Relaxed structures from a DFT study of Pt on Si's site at the Frank partial of vacancy type in Si (Fd-3m)

They can include metastable forms and reference structures, such as a clean host or a free molecule. Learned potentials proposed many of the starting structures, and made any amorphous part.

The defect in the dipole's cell (PtSi615, charge -2), relaxed in r2SCAN:
616
Lattice="21.269 -20.057 -2.2998 19.0102 20.057 1.6686 0 0 15.3992" pbc="T T T"
Si 34.042 -6.037 -0.572
Si 34.058 -3.646 -0.587
Si 29.633 -3.153 -0.553
Si 36.292 -2.781 -0.601
Si 31.864 -7.033 -0.545
Si 23 -13.382 -0.358
Si 23.036 -11.029 -0.366
Si 29.719 -10.593 -0.447
Si 25.265 -10.157 -0.395
Si 25.304 -7.796 -0.397
Si 20.745 -7.293 -0.362
Si 27.495 -6.789 -0.43
Si 20.741 -4.984 -0.362
Si 27.535 -4.412 -0.414
Si 16.353 -4.164 -0.356
Si 22.94 -4.206 -0.37
Si 18.443 -17.273 -0.32
Si 20.715 -16.521 -0.335
Si 20.744 -14.17 -0.335
Si 16.184 -13.324 -0.293
Si 16.202 -10.961 -0.29
Si 18.485 -10.339 -0.328
Si 18.505 -8.02 -0.339
Si 14.025 -6.882 -0.295
Si 14.046 -4.546 -0.335
Si 22.778 -1.923 -0.324
Si 24.887 -1.102 -0.274
Si 11.761 -9.722 -0.192
Si 11.735 -7.333 -0.163
Si 24.879 1.165 -0.183
Si 7.361 -6.063 -0.083
Si 7.395 -3.644 -0.041
Si 9.664 -2.893 -0.047
Si 0.579 0.394 0.035
Si 2.824 -0.384 0.052
Si 7.313 0.435 0.134
Si 27.157 1.358 0.06
Si 9.551 -0.352 0.243
Si 30.764 0.348 1.152
Si 32.929 -2.862 1.34
Si 13.192 -1.367 1.261
Si 32.996 -0.426 1.25
Si 39.722 -0.377 1.329
Si 37.484 0.4 1.321
Si 30.734 -6.321 1.396
Si 30.76 -3.903 1.367
Si 15.471 -1.135 1.409
Si 30.618 2.894 1.393
Si 32.886 3.65 1.386
Si 32.92 6.069 1.419
Si 26.371 -13.259 1.539
Si 26.405 -10.882 1.525
Si 28.584 -9.88 1.488
Si 28.628 -7.493 1.483
Si 24.134 -7.136 1.534
Si 24.133 -4.807 1.544
Si 26.324 -3.856 1.524
Si 19.613 -1.917 1.541
Si 15.445 1.132 1.495
Si 17.557 1.952 1.549
Si 28.551 7.344 1.492
Si 28.523 9.731 1.522
Si 21.862 -17.286 1.589
Si 24.119 -16.491 1.576
Si 17.318 -14.125 1.625
Si 24.143 -14.128 1.565
Si 19.596 -13.422 1.596
Si 19.627 -11.083 1.593
Si 21.883 -10.314 1.564
Si 15.109 -10.099 1.643
Si 21.906 -7.981 1.559
Si 15.111 -7.754 1.626
Si 17.4 -7.242 1.588
Si 17.423 -4.943 1.573
Si 19.641 -4.224 1.564
Si 12.972 -3.655 1.588
Si 21.753 -1.145 1.591
Si 21.703 1.156 1.639
Si 23.938 4.192 1.638
Si 26.245 4.568 1.617
Si 19.541 5.007 1.649
Si 26.259 6.901 1.6
Si 21.775 8.044 1.637
Si 21.793 10.361 1.643
Si 24.077 10.977 1.605
Si 24.094 13.338 1.622
Si 12.835 -10.654 1.717
Si 26.085 -1.565 1.662
Si 23.843 1.921 1.71
Si 17.344 4.229 1.663
Si 12.762 4.429 1.733
Si 19.537 7.315 1.662
Si 14.98 7.816 1.71
Si 15.016 10.176 1.718
Si 17.244 11.049 1.686
Si 17.279 13.401 1.69
Si 19.535 14.19 1.666
Si 19.567 16.54 1.678
Si 21.84 17.289 1.667
Si 8.418 -7.005 1.827
Si 10.663 -6.376 1.788
Si 10.668 -3.956 1.834
Si 12.791 6.809 1.752
Si 10.561 10.618 1.772
Si 3.979 -3.557 1.916
Si 6.25 -2.81 1.903
Si 10.688 3.145 1.93
Si 6.226 3.657 1.937
Si 6.241 6.051 1.911
Si 8.414 7.059 1.877
Si 6.197 -0.396 2.034
Si 27.7 0.131 2.029
Si 3.96 0.403 1.99
Si 3.993 2.796 1.95
Si 10.575 0.676 2.225
Si 29.719 -0.668 3.006
Si 12.627 -0.116 3.132
Si 36.29 -2.781 3.25
Si 36.327 -0.388 3.228
Si 34.092 0.405 3.199
Si 31.872 -7.048 3.318
Si 34.043 -6.036 3.279
Si 34.059 -3.643 3.267
Si 29.598 -3.136 3.268
Si 34.028 2.819 3.299
Si 36.298 3.569 3.28
Si 29.722 -10.6 3.406
Si 27.49 -6.794 3.416
Si 27.518 -4.416 3.427
Si 16.453 -1.9 3.362
Si 14.249 1.589 3.431
Si 29.614 3.964 3.352
Si 29.619 6.384 3.396
Si 31.863 7.014 3.359
Si 18.432 -17.276 3.533
Si 20.707 -16.524 3.516
Si 20.739 -14.174 3.518
Si 22.997 -13.386 3.493
Si 23.033 -11.033 3.486
Si 18.48 -10.344 3.523
Si 25.263 -10.161 3.455
Si 18.5 -8.024 3.511
Si 25.299 -7.801 3.452
Si 20.74 -7.299 3.488
Si 20.732 -4.992 3.487
Si 14.038 -4.551 3.516
Si 16.343 -4.17 3.497
Si 22.932 -4.214 3.475
Si 22.748 -1.934 3.523
Si 18.593 -1.133 3.455
Si 18.518 1.167 3.495
Si 20.652 1.942 3.537
Si 27.303 3.683 3.55
Si 25.163 7.784 3.521
Si 25.167 10.123 3.523
Si 27.446 10.663 3.464
Si 16.179 -13.328 3.558
Si 16.198 -10.965 3.561
Si 14.02 -6.886 3.557
Si 24.853 -1.11 3.563
Si 13.962 3.871 3.632
Si 20.635 4.247 3.568
Si 16.149 4.821 3.602
Si 22.852 4.972 3.555
Si 16.147 7.151 3.626
Si 22.874 7.268 3.557
Si 18.375 7.997 3.597
Si 18.395 10.331 3.605
Si 20.65 11.101 3.576
Si 13.911 13.273 3.649
Si 20.68 13.439 3.586
Si 16.137 14.144 3.621
Si 22.96 14.137 3.56
Si 16.163 16.506 3.622
Si 18.42 17.304 3.609
Si 11.758 -9.725 3.66
Si 11.731 -7.336 3.688
Si 24.812 1.156 3.663
Si 11.655 7.507 3.69
Si 11.698 9.897 3.691
Si 13.877 10.898 3.651
Si 7.362 -6.064 3.77
Si 7.396 -3.645 3.81
Si 9.666 -2.893 3.803
Si 27.085 1.395 3.849
Si 9.54 3.893 3.849
Si 9.556 6.323 3.8
Si 2.824 -0.384 3.908
Si 0.578 0.393 3.894
Si 7.363 2.87 3.865
Si 7.316 0.434 3.982
Si 9.553 -0.353 4.091
Si 30.713 0.357 5.002
Si 13.191 -1.367 5.119
Si 32.956 -0.419 5.094
Si 30.724 -6.301 5.238
Si 30.735 -3.871 5.206
Si 32.915 -2.854 5.185
Si 39.696 -0.376 5.179
Si 37.442 0.396 5.173
Si 30.603 2.897 5.243
Si 32.874 3.647 5.238
Si 28.584 -9.881 5.335
Si 28.628 -7.493 5.327
Si 15.47 -1.137 5.276
Si 32.914 6.066 5.27
Si 28.546 7.34 5.344
Si 21.861 -17.286 5.437
Si 24.119 -16.491 5.425
Si 24.143 -14.128 5.415
Si 19.588 -13.427 5.447
Si 26.371 -13.259 5.389
Si 19.622 -11.087 5.444
Si 26.405 -10.882 5.375
Si 21.878 -10.318 5.415
Si 21.901 -7.985 5.409
Si 17.396 -7.247 5.44
Si 24.13 -7.139 5.383
Si 17.418 -4.948 5.424
Si 24.126 -4.811 5.391
Si 19.636 -4.228 5.414
Si 26.314 -3.858 5.367
Si 12.971 -3.656 5.441
Si 19.601 -1.921 5.392
Si 21.739 -1.146 5.442
Si 15.445 1.13 5.373
Si 17.556 1.951 5.445
Si 26.246 6.927 5.439
Si 28.521 9.729 5.373
Si 17.308 -14.131 5.477
Si 15.104 -10.106 5.494
Si 15.107 -7.76 5.477
Si 26.048 -1.57 5.49
Si 21.634 1.154 5.472
Si 23.755 1.933 5.526
Si 17.344 4.229 5.516
Si 23.921 4.201 5.477
Si 26.223 4.605 5.45
Si 19.542 5.006 5.5
Si 19.537 7.314 5.517
Si 21.776 8.043 5.49
Si 21.794 10.361 5.494
Si 17.244 11.048 5.538
Si 24.078 10.975 5.463
Si 24.095 13.337 5.476
Si 17.278 13.401 5.543
Si 19.535 14.189 5.519
Si 19.565 16.539 5.531
Si 21.839 17.288 5.519
Si 12.83 -10.663 5.568
Si 10.661 -6.38 5.64
Si 12.762 4.43 5.584
Si 12.79 6.811 5.604
Si 14.98 7.816 5.561
Si 15.015 10.176 5.57
Si 10.564 10.608 5.629
Si 8.417 -7.012 5.679
Si 10.667 -3.959 5.687
Si 8.416 7.054 5.728
Si 3.98 -3.557 5.766
Si 6.251 -2.81 5.753
Si 27.661 0.131 5.78
Si 3.966 0.403 5.839
Si 3.995 2.796 5.8
Si 10.686 3.147 5.782
Si 6.228 3.656 5.787
Si 6.242 6.05 5.761
Si 6.202 -0.395 5.883
Si 10.567 0.678 6.074
Si 29.645 -0.652 6.871
Si 12.611 -0.118 6.984
Si 34.031 -6.026 7.131
Si 34.035 -3.633 7.122
Si 29.579 -3.112 7.119
Si 36.272 -2.779 7.102
Si 36.282 -0.387 7.087
Si 34.026 0.399 7.069
Si 36.283 3.562 7.132
Si 31.85 -7.014 7.176
Si 16.471 -1.898 7.223
Si 34.007 2.811 7.154
Si 29.594 3.952 7.207
Si 29.61 6.372 7.249
Si 31.854 7.004 7.211
Si 22.998 -13.384 7.342
Si 23.034 -11.031 7.335
Si 29.719 -10.59 7.259
Si 25.263 -10.159 7.305
Si 25.301 -7.799 7.3
Si 20.737 -7.302 7.339
Si 27.491 -6.797 7.259
Si 20.73 -4.995 7.337
Si 27.522 -4.423 7.262
Si 22.929 -4.217 7.323
Si 18.617 -1.133 7.324
Si 14.226 1.589 7.289
Si 27.444 10.654 7.318
Si 18.435 -17.275 7.378
Si 20.709 -16.523 7.364
Si 20.741 -14.172 7.366
Si 16.164 -13.339 7.411
Si 16.19 -10.976 7.412
Si 18.474 -10.349 7.374
Si 18.496 -8.03 7.362
Si 14.019 -6.89 7.408
Si 14.041 -4.553 7.368
Si 16.348 -4.169 7.351
Si 22.736 -1.939 7.371
Si 24.833 -1.111 7.399
Si 18.572 1.168 7.379
Si 20.721 1.937 7.442
Si 27.272 3.74 7.373
Si 20.634 4.242 7.42
Si 22.842 4.969 7.403
Si 22.876 7.265 7.411
Si 25.167 7.766 7.387
Si 18.375 7.998 7.449
Si 25.168 10.109 7.381
Si 20.651 11.099 7.428
Si 20.682 13.438 7.437
Si 22.96 14.137 7.411
Si 11.753 -9.736 7.512
Si 11.73 -7.344 7.54
Si 24.701 1.158 7.463
Si 26.938 1.477 7.491
Si 13.962 3.874 7.484
Si 16.152 4.824 7.455
Si 16.147 7.152 7.477
Si 11.654 7.508 7.546
Si 18.396 10.331 7.456
Si 13.875 10.901 7.503
Si 13.906 13.277 7.503
Si 16.134 14.146 7.473
Si 16.156 16.509 7.477
Si 18.414 17.304 7.461
Si 7.361 -6.064 7.619
Si 11.696 9.9 7.552
Si 7.396 -3.645 7.66
Si 9.664 -2.893 7.654
Si 0.577 0.393 7.733
Si 7.363 2.871 7.716
Si 9.54 3.894 7.701
Si 9.556 6.324 7.654
Si 2.823 -0.384 7.75
Si 7.315 0.435 7.834
Si 9.55 -0.353 7.942
Si 30.564 0.334 8.911
Si 32.893 -2.846 9.049
Si 13.185 -1.369 8.967
Si 32.879 -0.416 8.983
Si 39.704 -0.376 9.017
Si 37.457 0.398 9.003
Si 30.704 -6.26 9.105
Si 30.692 -3.809 9.09
Si 15.463 -1.136 9.122
Si 30.561 2.855 9.097
Si 32.844 3.623 9.092
Si 32.895 6.042 9.122
Si 26.371 -13.255 9.239
Si 26.405 -10.878 9.226
Si 28.581 -9.868 9.188
Si 28.62 -7.475 9.185
Si 24.136 -7.129 9.232
Si 24.14 -4.799 9.235
Si 26.328 -3.854 9.197
Si 15.438 1.13 9.219
Si 28.539 7.315 9.204
Si 28.517 9.711 9.227
Si 21.861 -17.286 9.285
Si 24.119 -16.49 9.274
Si 17.315 -14.127 9.324
Si 24.144 -14.127 9.264
Si 19.593 -13.422 9.295
Si 19.628 -11.082 9.293
Si 21.883 -10.311 9.265
Si 15.086 -10.127 9.344
Si 21.91 -7.977 9.258
Si 15.099 -7.774 9.327
Si 17.393 -7.251 9.291
Si 17.426 -4.949 9.277
Si 19.648 -4.223 9.269
Si 12.97 -3.658 9.29
Si 19.641 -1.915 9.26
Si 26.142 -1.555 9.256
Si 21.791 -1.141 9.318
Si 27.693 0.219 9.269
Si 17.548 1.951 9.292
Si 23.922 4.19 9.314
Si 26.225 4.55 9.346
Si 26.249 6.884 9.309
Si 21.778 8.038 9.345
Si 21.795 10.357 9.347
Si 24.079 10.973 9.315
Si 24.095 13.335 9.327
Si 12.805 -10.702 9.417
Si 21.769 1.16 9.379
Si 17.349 4.23 9.369
Si 12.762 4.429 9.435
Si 19.549 5.006 9.356
Si 19.538 7.313 9.368
Si 14.98 7.816 9.411
Si 15.016 10.177 9.419
Si 17.245 11.049 9.387
Si 17.279 13.401 9.391
Si 19.535 14.189 9.367
Si 19.567 16.539 9.379
Si 21.84 17.289 9.367
Si 8.416 -7.011 9.527
Si 10.66 -6.381 9.488
Si 10.666 -3.96 9.535
Si 23.931 1.919 9.476
Si 12.791 6.808 9.454
Si 10.555 10.63 9.483
Si 3.979 -3.556 9.615
Si 6.25 -2.81 9.602
Si 3.994 2.797 9.649
Si 10.686 3.146 9.632
Si 6.226 3.658 9.637
Si 6.241 6.052 9.611
Si 8.414 7.06 9.579
Si 6.197 -0.395 9.732
Si 3.961 0.404 9.686
Si 10.566 0.678 9.924
Si 12.611 -0.118 10.834
Si 36.284 -2.779 10.945
Si 29.554 -0.479 10.945
Si 36.322 -0.387 10.917
Si 34.085 0.404 10.885
Si 31.86 -7.029 11.007
Si 34.038 -6.031 10.974
Si 34.05 -3.64 10.96
Si 29.519 -3.031 11.014
Si 34.02 2.815 10.997
Si 36.291 3.566 10.977
Si 29.719 -10.592 11.105
Si 27.483 -6.772 11.116
Si 27.497 -4.39 11.135
Si 16.463 -1.9 11.066
Si 14.226 1.588 11.138
Si 29.488 3.777 11.078
Si 29.545 6.273 11.105
Si 31.805 6.945 11.061
Si 18.439 -17.275 11.226
Si 20.711 -16.522 11.213
Si 20.743 -14.172 11.215
Si 22.999 -13.382 11.191
Si 23.035 -11.029 11.184
Si 18.49 -10.327 11.221
Si 25.264 -10.154 11.155
Si 18.521 -8.004 11.21
Si 25.299 -7.793 11.152
Si 20.767 -7.262 11.187
Si 20.782 -4.944 11.186
Si 14.04 -4.555 11.215
Si 16.346 -4.17 11.198
Si 22.995 -4.139 11.175
Si 22.929 -1.833 11.217
Si 18.607 -1.135 11.163
Si 18.567 1.166 11.216
Si 25.17 7.76 11.237
Si 25.17 10.106 11.231
Si 27.444 10.655 11.165
Si 16.18 -13.322 11.255
Si 16.205 -10.959 11.259
Si 14.018 -6.891 11.255
Si 25.086 -0.985 11.258
Si 25.278 1.321 11.309
Si 20.715 1.935 11.273
Si 27.127 3.422 11.257
Si 13.962 3.873 11.333
Si 20.651 4.242 11.273
Si 16.151 4.825 11.304
Si 22.87 4.955 11.261
Si 16.147 7.153 11.327
Si 22.88 7.254 11.264
Si 18.375 7.998 11.298
Si 18.396 10.332 11.305
Si 13.874 10.901 11.349
Si 20.651 11.099 11.277
Si 13.907 13.277 11.346
Si 20.681 13.438 11.286
Si 16.134 14.146 11.319
Si 22.96 14.137 11.26
Si 16.157 16.509 11.319
Si 18.415 17.304 11.306
Si 11.753 -9.737 11.357
Si 11.73 -7.345 11.386
Si 11.653 7.508 11.39
Si 11.697 9.898 11.392
Si 7.361 -6.064 11.468
Si 7.395 -3.645 11.509
Si 9.664 -2.894 11.502
Pt 27.671 1.106 11.453
Si 9.539 3.894 11.55
Si 9.555 6.324 11.502
Si 2.821 -0.383 11.6
Si 0.575 0.394 11.581
Si 7.362 2.87 11.565
Si 7.312 0.435 11.682
Si 9.547 -0.353 11.79
Si 13.184 -1.371 12.814
Si 33.061 -0.432 12.826
Si 30.857 0.357 12.799
Si 30.722 -6.288 12.93
Si 30.729 -3.855 12.89
Si 32.927 -2.858 12.889
Si 39.709 -0.375 12.869
Si 37.464 0.398 12.854
Si 32.876 3.645 12.939
Si 28.582 -9.869 13.034
Si 28.624 -7.477 13.027
Si 15.463 -1.137 12.968
Si 30.615 2.858 12.975
Si 32.916 6.059 12.969
Si 28.54 7.318 13.042
Si 21.863 -17.286 13.135
Si 24.12 -16.49 13.124
Si 24.145 -14.126 13.113
Si 19.596 -13.42 13.144
Si 26.371 -13.256 13.087
Si 19.629 -11.08 13.141
Si 26.406 -10.878 13.074
Si 21.883 -10.311 13.113
Si 21.91 -7.976 13.109
Si 17.408 -7.235 13.137
Si 24.135 -7.13 13.085
Si 17.437 -4.936 13.12
Si 24.14 -4.8 13.101
Si 19.66 -4.214 13.11
Si 26.319 -3.847 13.095
Si 12.97 -3.659 13.138
Si 19.661 -1.907 13.078
Si 21.816 -1.139 13.122
Si 15.439 1.129 13.065
Si 17.549 1.951 13.131
Si 26.258 6.862 13.145
Si 28.516 9.713 13.07
Si 17.319 -14.124 13.172
Si 15.111 -10.097 13.191
Si 15.116 -7.751 13.174
Si 21.837 1.16 13.151
Si 24.02 1.911 13.188
Si 17.351 4.23 13.215
Si 23.924 4.187 13.204
Si 26.226 4.52 13.168
Si 19.552 5.007 13.2
Si 19.538 7.314 13.217
Si 21.779 8.038 13.192
Si 21.795 10.356 13.195
Si 24.079 10.973 13.162
Si 17.244 11.05 13.235
Si 24.095 13.335 13.175
Si 17.278 13.402 13.239
Si 19.534 14.19 13.215
Si 19.565 16.54 13.226
Si 21.839 17.29 13.215
Si 12.838 -10.656 13.265
Si 10.66 -6.38 13.336
Si 26.161 -1.55 13.252
Si 12.76 4.431 13.282
Si 12.79 6.811 13.301
Si 14.978 7.819 13.259
Si 15.015 10.179 13.267
Si 10.559 10.621 13.322
Si 8.416 -7.011 13.375
Si 10.665 -3.959 13.384
Si 8.414 7.059 13.428
Si 3.979 -3.555 13.464
Si 6.25 -2.809 13.451
Si 3.961 0.404 13.537
Si 3.994 2.797 13.499
Si 10.685 3.147 13.48
Si 6.226 3.657 13.487
Si 6.241 6.051 13.461
Si 6.198 -0.395 13.582
Si 27.811 0.116 13.639
Si 10.563 0.677 13.771
Si 29.77 -0.714 14.616
Si 12.607 -0.12 14.678
Si 36.36 -0.389 14.789
Si 34.139 0.404 14.766
Si 34.036 2.817 14.846
Si 36.302 3.57 14.828
Si 16.479 -1.894 14.905
Si 29.615 3.96 14.906
Si 29.62 6.377 14.947
Si 31.864 7.011 14.908
Si 18.628 -1.132 14.993
Si 18.605 1.17 15.033
Si 14.219 1.588 14.979
Si 27.444 10.655 15.011
Si 20.764 1.935 15.068
Si 27.31 3.648 15.106
Si 20.64 4.24 15.123
Si 16.151 4.826 15.15
Si 22.848 4.962 15.121
Si 22.881 7.259 15.111
Si 25.174 7.755 15.074
Si 18.373 8 15.145
Si 25.171 10.102 15.074
Si 20.65 11.101 15.124
Si 20.68 13.44 15.134
Si 22.959 14.14 15.107
Si 13.961 3.874 15.179
Si 16.145 7.155 15.174
Si 11.654 7.507 15.24
Si 11.697 9.898 15.24
Si 18.395 10.333 15.153
Si 13.875 10.9 15.199
Si 13.909 13.276 15.195
Si 16.135 14.146 15.169
Si 16.16 16.509 15.167
Si 18.417 17.305 15.156
Si 7.362 2.87 15.415
Si 9.539 3.894 15.399
Si 9.555 6.323 15.351
